Simulation summary

With PET-OMat-S (machine-learned potential), we obtain for La3AgSiS7 (space group No. 173) (uniaxial strain ∥ [0001]: -2.25%) a strain energy of 3.030 meV per atom and a uniaxial stress (tension positive) of -1.915 GPa.

Calculations on NiCu (space group No. 141) (+2.25% isotropic strain within the (001) plane) with EAM (force field) yield a strain energy of 4.337 meV per atom and a mean biaxial stress (tension positive) of 2.456 GPa.

With PET-OMAD-S (machine-learned potential), we obtain for SnGe (space group No. 44) (-0.5% isotropic strain within the (001) plane) a strain energy of 0.318 meV per atom and a mean biaxial stress (tension positive) of -0.357 GPa.

With DFT-PBE, we obtain for CdZnS2 (space group No. 156) (-4.5% isotropic strain within the (0001) plane) a strain energy of 32.84 meV per atom and a mean biaxial stress (tension positive) of -5.317 GPa.

With PET-OMat-S (machine-learned potential), we obtain for TiWAl2 (space group No. 47) (shear strain of +4.5% between the [001] and [010] directions) a strain energy of 10.07 meV per atom and a shear stress component of 4.550 GPa.

Calculations on Ga2PAs (space group No. 156) (+1.6% strain along [0001], no Poisson relaxation) with PET-OMat-S+D3(BJ) (machine-learned potential) yield a strain energy of 2.770 meV per atom and a uniaxial stress (tension positive) of 2.520 GPa.

With PET-OMat-S (machine-learned potential), we obtain for Co5Pd (space group No. 38) (+1.5% isotropic strain within the (001) plane) a strain energy of 5.280 meV per atom and a mean biaxial stress (tension positive) of 4.732 GPa.

With PET-MAD-S 1.6 (machine-learned potential), we obtain for YAg4In (space group No. 216) (-1.5% (001) biaxial strain, out-of-plane dimension fixed) a strain energy of 5.418 meV per atom and a mean biaxial stress (tension positive) of -2.974 GPa.

With PET-OMat-S (machine-learned potential), we obtain for TaNbV2N4 (space group No. 25) (+1% isotropic strain within the (001) plane) a strain energy of 4.604 meV per atom and a mean biaxial stress (tension positive) of 7.337 GPa.

With MACE-MPA-0 (machine-learned potential), we obtain for Ga3AlAs4 (space group No. 8) (-1% isotropic strain within the (001) plane) a strain energy of 1.667 meV per atom and a mean biaxial stress (tension positive) of -1.147 GPa.

Calculations on GaAlB3N5 (space group No. 160) (+0.75% isotropic strain within the (11-20) plane) with PET-OMat-S (machine-learned potential) yield a strain energy of 1.479 meV per atom and a mean biaxial stress (tension positive) of 4.134 GPa.

With DFT-PBE, we obtain for AuZn2Sn2 (space group No. 37) (uniaxial strain ∥ [010]: +0.75%) (remark: doubtful) a strain energy of 0.142 meV per atom.

With PET-OMAD-S (machine-learned potential), we obtain for Zr2TaNbSi4 (space group No. 10) (-1% isotropic strain within the (100) plane) a strain energy of 1.056 meV per atom and a mean biaxial stress (tension positive) of -1.002 GPa.

Calculations on InGaSeTe (space group No. 46) (-3.6% (001) biaxial strain, out-of-plane dimension fixed) with DFT-r2SCAN yield a strain energy of 18.17 meV per atom and a mean biaxial stress (tension positive) of -2.966 GPa.

Calculations on ThHg2 (space group No. 194) (-2.4% isotropic strain within the (10-10) plane) with MACE-MPA-0 (machine-learned potential) yield a strain energy of 10.58 meV per atom and a mean biaxial stress (tension positive) of -2.821 GPa.

Calculations on ScInN2 (space group No. 31) (uniaxial strain ∥ [001]: +0.8%) with MACE-MPA-0 (machine-learned potential) yield a strain energy of 0.255 meV per atom and a uniaxial stress (tension positive) of 0.670 GPa.